asymmetric Σ3 [11̄0] tilt boundary joining the (332̄) and (1̄ 1̄ 14) planes of two body-centred cubic tungsten grains by RPBE (remark: not checked against measurements) -> work of separation 5.67 J/m²
the Σ51 (551)[1-10] symmetric tilt grain boundary in fcc Cu by DFT (PBEsol) (remark: not checked against measurements) -> work of separation 3.01 J/m²
the Σ9 (771)/(-5-57)[1-10] asymmetric tilt grain boundary in fcc Al by r2SCAN meta-GGA (remark: not checked against measurements) -> work of separation 1.53 J/m²
the Σ83 (735)[11-2] symmetric tilt grain boundary in fluorite NiSi2 by r2SCAN meta-GGA (remark: not checked against measurements) -> work of separation 1.72 J/m²
Σ51 (551)[1-10] symmetric tilt grain boundary in rock-salt ZrN by RPBE (remark: not checked against measurements) -> work of separation 2.82 J/m²
the (213) twin boundary in θ-CuAl2 by RPBE (remark: not checked against measurements; may depend on the cell's size) -> work of separation 1.79 J/m²
Σ13 (320)[001] symmetric tilt grain boundary in rock-salt HfN by r2SCAN meta-GGA (remark: not checked against measurements; the work of separation may be too high; may not be converged) -> work of separation 2.55 J/m²
fcc Rh Σ3 (221̄)/(001) [11̄0] asymmetric tilt grain boundary by RPBE (remark: not checked against measurements) -> work of separation 3.14 J/m²
Σ27 (115)[1-10] symmetric tilt grain boundary in fcc Ir by DFT (PBEsol) (remark: not checked against measurements) -> work of separation 4.94 J/m²
(110) bcc Mo/(111) fcc Cu junction incorporating 45.2 interfacial O atoms per nm² of contact area, listed bottom to top, common cell with 11:14 surface unit cells, peak strain 1.7%, successive crystals' close-packed directions rotated 4° by r2SCAN meta-GGA (remark: this method missed its lab check; an idealized interface; a lower structure may exist) -> work of separation (at the weakest cut) 0.76 J/m²